Simulation summary

r2SCAN+rVV10 predicts that a supported Sb_5 cluster on bare MgO(100) (most favorable stacked or standing-up configuration) has a shortest Sb-Sb bond length in the cluster of 2.84 angstrom, a shortest distance to a surface O atom of 2.99 angstrom, a Q_Bader of the cluster of -0.09 e, a sum of the Hirshfeld spin moments of the cluster atoms of 0.9 Bohr magnetons and an adhesion energy relative to the free cluster frozen in its supported geometry (positive = bound) of 0.92 eV. r2SCAN+rVV10 predicts that Sb6 adsorbed on single-layer 1T-HfS2 (most favorable stacked or standing-up configuration) has a shortest Sb-Sb bond length in the cluster of 2.85 angstrom, a shortest distance to a surface S atom of 3.60 angstrom, a Q_Bader of the cluster of 0.17 e, a sum of the Hirshfeld spin moments of the cluster atoms of 0.0 Bohr magnetons and an adhesion energy relative to the free cluster frozen in its supported geometry (positive = bound) of 0.79 eV.